Simulation summary

vanadyl molybdate [P4/n], Na_Mo defect, substitution level 1/4 | HSE06 | total magnetization of the cell 1 μ_B | largest local magnetic moment (spin contribution) 0.148 μ_B
CuAgAl₁₂ [C2/m] | PET-OMAD-S (machine-learned potential) | average volume per atom 15.8 A^3/atom
CaY₂AlO [P4/mmm] | HSE06 | density of states within about 0.4 eV of the Fermi energy 0.365 states/eV per atom | Voigt–Reuss–Hill shear modulus 57.88 GPa | Young's modulus (Voigt–Reuss–Hill average) 139.0 GPa | C11 156.4 GPa | C12 49.07 GPa | C13 38.18 GPa
ordered Ga₀.₅Al₀.₅N [R3m], O_N defect (next to 1 Al and 3 Ga), substitution level 1/16 | r2SCAN | substitution energy -0.50 eV
ordered Mg₀.₂₅Hg₀.₇₅S₀.₇₅Se₀.₂₅(112̄0) surface [R3m], slab thickness = 4.2 Å | HSE06 | theoretical energy gap 2.46 eV
Y₂PtSi [Amm2], v_Si⁰ defect, 24-atom cell, chemical potentials of the pure elements | PBEsol | defect formation energy 1.93 eV
CaNiCN(100) surface [P4/nmm], slab thickness = 6.8 Å | TM (remark: doubtful: it includes the strain energy of another functional's geometry) | E_surf 1.66 J/m^2
Ti₃Rh₂NiGaAl₂ [Amm2], Ni_Ti⁰ defect (site 2 of 2), supercell size: 27 atoms | HSE06 | density of states within about 0.4 eV of the Fermi energy 0.388 states/eV per atom
VRhSb [F-43m], neutral V vacancy, 24-atom cell | PBEsol+DMFT | largest local d moment surviving at long times in the paramagnet 0.719 μ_B | largest unscreened (instantaneous) d-shell local moment 2.054 μ_B
PdAgS4 [P2/c], neutral Pd vacancy, 24-atom cell | PBEsol (remark: doubtful: the cell's symmetry or starting geometry may have kept it from a lower structure) | density of states within about 0.4 eV of the Fermi energy 0.538 states/eV per atom
TaPd(100) surface [P4/nmm], slab thickness = 4.9 Å | r2SCAN | average nearest-neighbor distance 2.680 angstrom | height difference between the highest and lowest nuclei in the film 3.457 angstrom | minimum atomic pair distance r_min 2.636 angstrom
CsFeF₄ [P4/nmm] | r2SCAN (remark: not the ground state) | a-axis lattice constant 7.815 angstrom | lattice constant c 6.490 angstrom; vs measured: a = 7.787, c = 6.54 Å (phase II, diffraction)
YAg₆Al₄ [P6̄m2], Pb_Ag defect (4-fold site), substitution level 1/18 | r²SCAN+SOC | density of states within about 0.4 eV of the Fermi energy 0.268 states/eV per atom
Cu₂CoBr₄(101) surface [I4̄2m], slab thickness = 9.9 Å | r²SCAN+rVV10 | net spin moment 0.43 μB/atom
Zr₃RuLi₂ [P4/mmm] | r²SCAN+SOC | average volume per atom 18.3 A^3/atom
Al₅AsTeSe₃ [Imm2] | r²SCAN-L | average volume per atom 20.9 A^3/atom
Hf₃Fe₂Ni [P4/mmm], v_Ni⁰ defect, supercell size: 24 atoms | HSE06 | density of states within about 0.4 eV of the Fermi energy 0.434 states/eV per atom
Ta₂Al [I4₁/amd], Nᵢ⁰ defect, supercell size: 24 atoms | r2SCAN | maximum host-atom displacement 0.077 angstrom
Ti₅Pd(110) surface [P4/mmm], slab thickness = 4.1 Å | r²SCAN+rVV10 | WF 4.03 eV
Ta₃W₂Mo₂P₇ [P3m1], Mn_W defect (site 1 of 2), substitution level 1/6 | mBEEF | density of states within about 0.4 eV of the Fermi energy 0.355 states/eV per atom
AgAsO₃(110) surface [C2/m], slab thickness = 8.2 Å | r2SCAN | conduction band minimum below the vacuum level 4.33 eV
chalcopyrite copper gallium selenide(110) surface, slab thickness = 5.9 Å | HSE06 | conduction band minimum below the vacuum level 4.47 eV; vs measured: CuGaSe2 (I-42d): electron affinity = 4 eV
K₂BaTa₃O₉ [P3̄m1] | rMS-RPBEl | density of states within about 0.4 eV of the Fermi energy 0.146 states/eV per atom
La2CoCuC [P4/mmm], Ag substituting for Cu, 1 in 6 | r2SCAN | density of states within about 0.4 eV of the Fermi energy 0.556 states/eV per atom
Mg₂Sc₂Au₂AgZn [P4̄m2], v_Au⁰ defect (site 2 of 2), 32-atom cell, chemical potentials of the pure elements | PBEsol | defect formation energy 2.31 eV
MoNbAs₃ [C2/m], Mo_Nb⁰ defect, 30-atom cell, chemical potentials of the pure elements | HSE06 (remark: doubtful: it includes the strain energy of another functional's geometry) | defect formation energy 0.63 eV
Au2Sb [P63/mmc], (11-20) surface, 8.3 Å film | HSE06 | theoretical energy gap 0.00 eV
SnSi₅C₆ [Pmm2], Bi_Sn defect, substitution level 1/6 | r²SCAN+SOC (remark: doubtful) | substitution energy 3.18 eV
Mo5S7SeTe2 [Cm] | r²SCAN+D3(BJ) | directional harmonic mean hole mass ⟨1/mh*⟩⁻¹ 0.943 m_e
Sc₂SiS [Cmcm] | SOGGA | density of states within about 0.4 eV of the Fermi energy 0.512 states/eV per atom
Zr₃GeN [Cmcm], C_N defect, substitution level 1/6 | PBEsol | density of states within about 0.4 eV of the Fermi energy 0.495 states/eV per atom
Al₇P₄As₃ [P1], v_P⁰ defect (site 2 of 2), supercell size: 28 atoms | revM06 | theoretical electronic gap between occupied and empty levels 1.554 eV | total magnetization of the cell 1 μ_B | largest local magnetic moment (spin contribution) 0.068 μ_B